DFT-PBE predicts that sodium selenide (P63/mmc) (cell parameters taken from Na2S) has a nearest-neighbor distance averaged over all atoms of 2.860 angstrom and a Se-site bond length averaged over the 3 nearest neighbours of 2.704 angstrom.